SrMg2PtZn (I4mm) | vdW-DF3-opt2 (remark: doubtful: it includes the strain energy of another functional's geometry) | ΔHf: -0.5 eV per atom
ordered Hg0.25Zn0.75Te (P3m1, trigonal) | PET-OMAD-S (machine-learned potential) | ΔHf: -0.3 eV per atom
Al2MgSe4 (P-42m, tetragonal) | DFT-r2SCAN | ΔHf: -1.2 eV per atom
RbNaTeBr6 (P312) | PBEsol+D4 | ΔHf: -1.2 eV per atom